DFT results

1. delafossite AgAlO2 [R-3m], (10-10) surface, 5.8 Å film: HSE06 (remark: doubtful) E_vac − EF 6.1 eV
2. Nb4Mo3WB4 [Cm]: PBEsol formation energy from the elements -0.6 eV atom⁻¹
3. Mo2S3Te, W at the Mo position (next to 4 S and 2 Te) in a sheet, 1 in 12: PBEsol (remark: doubtful) electron affinity (EA) 4.5 eV
4. HfTiAsP [P6_3mc], neutral Ti interstitial, 32-atom cell: r2SCAN maximum host-atom displacement Δr_max 0.201 Å